Simulation summary

compound	space group	functional	volume [Å³/atom]
monoclinic CdGeZn2O4	P2/m	MACE-MPA-0 (machine-learned potential)	11.8